{"compound": "δ-WN", "space_group": "P-6m2", "system": "(11-20) surface, 5.7 Å film", "method": "PET-MAD-S 1.6 (machine-learned potential)", "surface energy [J/m2]": 1.9}
{"compound": "PdNi", "space_group": "R-3m", "system": "(10-11) surface, 9.3 Å film", "method": "GGA-PBE", "surface energy [J/m2]": 1.5}
{"compound": "orthorhombic Ti2CoNiSi2 (100)", "space_group": "Pmn21", "system": "3.7 Å film", "method": "GGA-PBE", "surface energy [J/m2]": 2.3}
{"compound": "orthorhombic FeCoB (110)", "space_group": "Fmmm", "system": "7.1 Å film", "method": "MACE-MPA-0 (machine-learned potential)", "surface energy [J/m2]": 2.7}
{"compound": "Ru3Ga", "space_group": "P63/mmc", "system": "(0001) surface, 6.5 Å film", "method": "RPBE", "remark": "doubtful: it includes the strain energy of another functional's geometry", "surface energy [J/m2]": 1.4}
{"compound": "FeB-type HfSi (100)", "system": "6.9 Å film", "method": "GGA-PBEsol", "remark": "doubtful: it includes the strain energy of another functional's geometry", "surface energy [J/m2]": 2.7}
{"compound": "rhombohedral ordered Sn0.5Si0.5C (11-20)", "space_group": "R3m", "system": "6.7 Å film", "method": "GGA-PBE", "surface energy [J/m2]": 1.8}
{"compound": "trigonal AlBN2 (11-20)", "space_group": "P3m1", "system": "7.1 Å film", "method": "r²SCAN", "surface energy [J/m2]": 1.0}